With DFT-r2SCAN, we obtain for elemental rhodium [Fm3̄m] (under uniaxial tension along [210], all other stress components relaxed) a min. Rh-Rh distance at max. stress (neighbors defined at zero strain) of 2.65 Å and a longest Rh–Rh bond length at peak stress (bonds as defined in the unstrained crystal) of 2.93 Å.